Compound, Space group, System, Theory, Remark, Result
InAl2P2As, P3m1, "Se substituting for As, 1 in 9", r2SCAN+D3(BJ)-ATM, doubtful, ΔE_sub 0.48 eV
Ge2SiN4, Pm, "neutral Ge vacancy (site 4 of 4), 28-atom cell", r2SCAN+D3(BJ), doubtful, net spin magnetisation per cell 4 μB
AlAs, -, "(10-10) film, thickness ≈ 14 Å", GGA-PBE, -, calculated energy band gap 1.48 eV
NbTaTeSe7, P1, -, PBE+SOC, -, calculated energy band gap 0.00 eV